compound & theory & Ir spin moment [μB] & measured \\
\hline
alpha-sodium iridate & vdW-DF-cx & 0.45 & ordered moment = 0.22 μB (for Ir, zigzag order, neutron diffraction) \\